DFT results

rutile tin(IV) oxide (P4_2/mnm), Ga-for-Sn substitution paired with a N-for-O substitution, charge -1, spin 1/2, about C2v symmetry, nucleus: Sn with 5 O at 2.07 to 2.09 Å and 1 N at 2.11 Å, 2.11 Å from the atom with the most spin, mean of 2 alike by r²SCAN on HSE06 geometries => net spin on the atom (in its Voronoi cell) -0.006 electrons
c-elemental silicon, substitutional Sn impurity paired with an interstitial Ni atom, charge +1, spin 1/2, about Cs symmetry, nucleus: Si with 3 Si at 2.34 to 2.36 Å, 1 Ni at 2.38 Å and 1 Sn at 2.66 Å, 2.38 Å from the atom with the most spin, mean of 2 alike by r²SCAN on HSE06 geometries (remark: sensitive to the k-mesh) => net spin on the atom (in its Voronoi cell) 0.030 electrons
4H-carborundum, F-for-C substitution paired with a Sc-for-Si substitution, 4H polytype, charge +1, spin 1/2, on the hexagonal site of C and the quasi-cubic site of Si, about Cs symmetry, nucleus: C with 4 Si at 1.87 to 1.89 Å, 4.57 Å from the atom with the most spin by r²SCAN on HSE06 geometries => net spin on the atom (in its Voronoi cell) 0.020 electrons
monoclinic hafnium(IV) oxide, Lu-for-Hf substitution paired with a Ta-for-Hf substitution, charge +1, spin 1/2, about C1 symmetry, nucleus: Hf with 7 O at 2.06 to 2.18 Å, 2.16 Å from the atom with the most spin by DD-PBE0 on HSE06 geometries => net spin on the atom (in its Voronoi cell) -0.013 electrons
ordered Hf0.5Zr0.5O2 (Pc), Al-for-Zr substitution paired with an Y-for-Zr substitution, polar orthorhombic phase, Hf and Zr in alternate (001) planes, charge -1, spin 1/2, about C1 symmetry, nucleus: Y with 8 O at 2.14 to 3.04 Å, part of the defect, 2.58 Å from the atom with the most spin by HSE06 (remark: this charge is never the stable one) => net spin on the atom (in its Voronoi cell) 0.001 electrons, net p spin on the atom (in its PAW sphere) 0.002 electrons, net d spin on the atom (in its PAW sphere) -0.001 electrons, net f spin on the atom (in its PAW sphere) 0.001 electrons
zinc-blende SiGe (F-43m), interstitial Mn, an ordered alloy, charge 0, spin 3/2, about C3v symmetry, nucleus: Si with 4 Ge at 2.40 Å, 9.91 Å from the atom with the most spin, mean of 3 alike by DD-PBE0 on HSE06 geometries (remark: the ground state is unsure) => net spin on the atom (in its Voronoi cell) -0.001 electrons
periclase (magnesium monoxide), Ti-for-Mg substitution paired with a missing Mg atom, charge +1, spin 1/2, about Cs symmetry, nucleus: Ti with 6 O at 1.87 to 2.11 Å, part of the defect, 4.57 Å from the atom with the most spin by r²SCAN on HSE06 geometries (remark: HSE06, which gave the structure, may spread the hole too far) => net spin on the atom (in its Voronoi cell) -0.001 electrons
diamond (carbon), substitutional S impurity, charge +1, spin 1/2, about C3v symmetry, nucleus: C with 3 C at 1.52 to 1.53 Å and 1 S at 1.82 Å, 1.82 Å from the atom with the most spin by r²SCAN on HSE06 geometries => net spin on the atom (in its Voronoi cell) 0.142 electrons
zinc-blende gallium monoarsenide, S-for-As substitution paired with an interstitial H atom, charge +1, spin 1/2, about C3v symmetry, nucleus: Ga with 1 H at 1.76 Å and 3 As at 2.42 Å, 3.36 Å from the atom with the most spin by HSE06 (remark: this charge is never the stable one) => net spin on the atom (in its Voronoi cell) 0.154 electrons, net s spin on the atom (in its PAW sphere) 0.032 electrons, net p spin on the atom (in its PAW sphere) 0.212 electrons, net d spin on the atom (in its PAW sphere) 0.017 electrons
corundum (aluminum(III) oxide), La-for-Al substitution paired with an interstitial Cu atom, charge 0, spin 1/2, about C1 symmetry, nucleus: La with 9 O at 2.15 to 2.95 Å, part of the defect, 2.78 Å from the atom with the most spin by PBEsol on HSE06 geometries (remark: this charge is never the stable one) => net spin on the atom (in its Voronoi cell) 0.091 electrons
zinc-blende gallium monophosphide (F-43m), Cu-for-Ga substitution, charge 0, spin 1, about C3v symmetry, nucleus: Ga with 4 P at 2.34 to 2.37 Å, 3.8 Å from the atom with the most spin, mean of 3 alike by PBEsol on HSE06 geometries (remark: sensitive to the k-mesh) => net spin on the atom (in its Voronoi cell) 0.011 electrons
wurtzite gallium mononitride (P6_3mc), Be-for-Ga substitution paired with a Ca-for-Ga substitution, charge -1, spin 1/2, about C1 symmetry, nucleus: Ga with 4 N at 1.94 to 1.96 Å, 4.46 Å from the atom with the most spin by PBEsol on HSE06 geometries => net spin on the atom (in its Voronoi cell) 0.013 electrons
C-type yttrium sesquioxide, F-for-O substitution paired with a F-for-O substitution, charge +1, spin 1/2, about C1 symmetry, nucleus: Y with 4 O at 2.19 to 2.30 Å and 2 F at 2.32 to 2.42 Å, with the most spin by DD-PBE0 on HSE06 geometries (remark: this charge is never the stable one) => net spin on the atom (in its Voronoi cell) 0.147 electrons
bixbyite diindium trioxide, Se-for-O substitution, charge +1, spin 1/2, about C1 symmetry, nucleus: In with 5 O at 2.09 to 2.24 Å and 1 Se at 2.90 Å, 2.9 Å from the atom with the most spin by HSE06 (remark: this charge is never the stable one) => net spin on the atom (in its Voronoi cell) 0.033 electrons, net s spin on the atom (in its PAW sphere) 0.002 electrons, net p spin on the atom (in its PAW sphere) 0.006 electrons, net d spin on the atom (in its PAW sphere) 0.007 electrons
hexagonal La2O3 (P-3m1), N on O's site next to a vacancy of O, charge 0, spin 1/2, on the O site with 6 La at a mean 2.73 Å and the O site with 4 La at a mean 2.39 Å, about Cs symmetry, nucleus: La with 7 O at 2.35 to 2.75 Å, 3.82 Å from the atom with the most spin, mean of 2 alike by DD-PBE0 on HSE06 geometries => net spin on the atom (in its Voronoi cell) 0.001 electrons
monoclinic ZrO2 (P21/c), Cl on O's site next to interstitial H, charge -1, spin 1/2, on the O site with 3 Zr at a mean 2.09 Å, about C1 symmetry, nucleus: Zr with 7 O at 2.05 to 2.34 Å and 1 Cl at 3.28 Å, 4.02 Å from the atom with the most spin by r²SCAN on HSE06 geometries => net spin on the atom (in its Voronoi cell) 0.034 electrons
alpha-quartz SiO2 (P3221), C on Si's site next to Zr on Si's site, charge +1, spin 1/2, about C1 symmetry, nucleus: Si with 4 O at 1.60 to 1.63 Å, 3.4 Å from the atom with the most spin by PBEsol on HSE06 geometries => net spin on the atom (in its Voronoi cell) 0.000 electrons
diamond-cubic germanium (Fd-3m), substitutional Nb impurity, at the measured lattice, charge -1, spin 1, about Td symmetry, nucleus: Nb with 4 Ge at 2.53 Å, part of the defect and with the most spin by r²SCAN on HSE06 geometries (remark: a mean over unlike nuclei or directions) => net spin on the atom (in its Voronoi cell) 1.542 electrons
HfSiO4 (I41/amd), La on Hf's site next to P on Si's site, charge -1, spin 1/2, about C1 symmetry, nucleus: La with 8 O at 2.31 to 2.49 Å, part of the defect, 3.84 Å from the atom with the most spin by r²SCAN on HSE06 geometries (remark: this charge is never the stable one) => net spin on the atom (in its Voronoi cell) 0.001 electrons
zinc-blende indium monophosphide, Si-for-P substitution, charge 0, spin 1/2, about Cs symmetry, nucleus: In with 4 P at 2.56 to 2.57 Å, 6.47 Å from the atom with the most spin, mean of 2 alike by PBEsol on HSE06 geometries (remark: sensitive to the k-mesh) => net spin on the atom (in its Voronoi cell) 0.007 electrons
beta-trisilicon tetranitride (P6_3/m), Os-for-Si substitution, charge +2, spin 1, about Cs symmetry, nucleus: Si with 4 N at 1.71 to 1.79 Å, 3.1 Å from the atom with the most spin, mean of 2 alike by r²SCAN on HSE06 geometries (remark: the ground state is unsure) => net spin on the atom (in its Voronoi cell) 0.010 electrons
zircon (ZrSiO4), N-for-O substitution paired with a P-for-Si substitution, charge +1, spin 1/2, about Cs symmetry, nucleus: Si with 4 O at 1.62 to 1.63 Å, 3.55 Å from the atom with the most spin, mean of 2 alike by r²SCAN on HSE06 geometries => net spin on the atom (in its Voronoi cell) 0.000 electrons